formula & space group & system & method & remark & result \\
\hline
alpha-quartz silicon dioxide & P3$_2$21 & boron in an interstitial position, total magnetic moment 0 μB for q = +3 and 1 μB for q = +2 & hybrid DFT (HSE06) & one charge is never the lowest (negative U); an unsure charge correction; one vibration describes it poorly; from an extrapolated curve; such values missed their lab check & S$_{HR}$ in charge state +2, from the geometry of charge state +3 66 \\
tetragonal HfSiO$_4$ (hafnium orthosilicate) & I4$_1$/amd & manganese dopant on a hafnium site, total magnetic moment 5 μB for q = +2 and 4 μB for q = +1 & HISS & the spin is unsure; one vibration describes it poorly; from an extrapolated curve; such values missed their lab check & S$_{HR}$ in charge state +2, from the geometry of charge state +1 55 \\
C-type yttrium(III) oxide & - & germanium dopant on an yttrium site, Y sublattice position coordinated by 6 O atoms, mean separation 2.28 Å, total spin magnetization 0 μB (charge state -1), 1 μB (charge state -2), metastable state of the -1 defect & HISS & one vibration describes it poorly; such values missed their lab check & S$_{HR}$ in charge state -1, from the geometry of charge state -2 62; energy of the effective phonon mode at charge -1, 1D configuration coordinate for the -1/-2 transition 22 meV; energy of the effective phonon mode at charge -2, 1D configuration coordinate for the -1/-2 transition 21 meV \\
wurtzite ZnO & P63mc & Ru on Zn's site, net spin 4 μB at charge +2 and 5 μB at charge +1, in a metastable form at charge +2 & HISS & a lower electronic state was found; one vibration describes it poorly; such values missed their lab check & S$_{HR}$ in charge state +2, from the geometry of charge state +1 41; energy of the effective phonon mode at charge +2, 1D configuration coordinate for the +2/+1 transition 42 meV; S$_{HR}$ in charge state +1, from the geometry of charge state +2 55; energy of the effective phonon mode at charge +1, 1D configuration coordinate for the +2/+1 transition 39 meV \\
beta-gallia & - & complex formed by a sulfur dopant on an oxygen site and the oxygen vacancy, 3-fold Ga-coordinated O site (mean distance 1.91 Å) and 3-fold Ga-coordinated O site (mean distance 1.91 Å), total magnetic moment 0 μB for q = +2 and 1 μB for q = +1, metastable configuration for q = +2 & DFT (r2SCAN) & one charge is never the lowest (negative U); one vibration describes it poorly; from an extrapolated curve; such values missed their lab check & S$_{HR}$ in charge state +1, from the geometry of charge state +2 73 \\
diamond cubic silicon & - & complex formed by a substitutional arsenic atom and a substitutional antimony atom, total magnetic moment 1 μB for q = +1 and 0 μB for q = 0 & DFT (r2SCAN) & it has rearranged away from the named sites; the pair isn't bound at some charges; one vibration describes it poorly; from an extrapolated curve; such values missed their lab check & S$_{HR}$ in charge state 0, from the geometry of charge state +1 15 \\